Computed values

Within r2SCAN, ZrCo4P2 in P4_2/mnm, no. 136 is found to have a magnetic moment of 0.00 μB per atom.

Within HSE06, Li2SrCaN2 in P-4m2, no. 115 is found to have a calculated E_g^dir of 2.16 eV.

Within r²SCAN+rVV10, NaLi2GaP2 in P-4m2, no. 115 is found to have an atomic volume of 17.0 Å³ per atom.

Co3Fe2Cl12 in P-31m was studied in r²SCAN+U, where its ΔE_f equals -1.06 eV/atom.

A15 Ti3Au was studied in r2SCAN (remark: the magnetic order is undecided), where its largest atom-resolved magnetic moment equals 0.28 Bohr magnetons, its μ_0M equals 0.00 T, its unsigned degree of spin polarisation at E_F equals 0.0 % and its energy advantage of parallel spin alignment over the best alternative arrangement equals -4 meV per magnetic atom.

MgBeSi2N4 in Pc, no. 7 was studied in PBE, where its mass density equals 3.13 g cm⁻³, its energy relative to the most stable decomposition products equals 42 meV/atom and its E_coh equals 5.56 eV/atom.

Within r2SCAN, BaSrCu5O8 in Pmmm, no. 47 is found to have a calculated energy gap of 0.29 eV.

Within PBE, TmCoNi3B4 in C2, no. 5 (NM calculation) is found to have an atomic volume of 9.8 Å³ per atom.

Li2Ni2TiO5 in C2/c, no. 15 was studied in r²SCAN+U, where its atomic volume equals 8.8 Å³ per atom.

Within r²SCAN+rVV10, Ba2OS in R-3m, no. 166 is found to have a valence-band-edge weight projected onto oxygen p orbitals of 24 %.

Within PBE, Pb2I3Cl in R3 is found to have an atomic volume of 63.7 Å³ per atom.

Within r²SCAN+rVV10, LaAlN2 in I-42d is found to have an atomic volume of 14.0 Å³ per atom.

NaV2Se2F in I4mm, no. 107 was studied in r2SCAN, where its magnetic moment equals 0.00 μB per atom.

Mn2GeSe4 in I-42m was studied in r2SCAN, where its mass density equals 4.48 g cm⁻³, its energy relative to the most stable decomposition products equals 11 meV/atom and its E_coh equals 3.58 eV/atom. Experiment gives Mn2GeSe4 (orthorhombic) a density of 5.062 g/cm³ (X-ray density from lattice parameters).

Within PBE, B2 ScRu in Pm-3m, no. 221 is found to have a bulk elastic modulus of 143 GPa.

Within r²SCAN+U, Li3Fe2SnO6 in P-1, no. 2 is found to have a largest atom-resolved magnetic moment of 3.73 Bohr magnetons, a μ_0M of 0.00 T and an energy advantage of parallel spin alignment over the best alternative arrangement of -2 meV per magnetic atom.